| compound | symmetry | case | functional | remark | formation energy with Fermi level at valence band top (charge +1) [eV] | formation energy with Fermi level at valence band top (charge -1) [eV] | formation energy with Fermi level in mid gap [eV] |
|---|---|---|---|---|---|---|---|
| indium aluminum nitride (InAl7N8) | Cm | In-site Sn, an ordered alloy, with chemical potentials relative to the elements of 0 eV for Sn and 0 eV for In | r2SCAN with HSE06 band edges | not checked against measurements | -2.21 | 6.73 | 0.06 |
| scandium aluminum nitride (ScAl7N8) | Cm | N-site S, an ordered alloy, on the 2a site with 4 Al neighbours at a mean 1.94 Å, in the growth that favours it most, with chemical potentials relative to the elements of -2.97 eV for S and -3.05 eV for N | r2SCAN with HSE06 band edges | the host itself is unstable; the chemical potentials are unsure; not converged with the cell's size; not checked against measurements | -1.67 | 9.21 | 1.00 |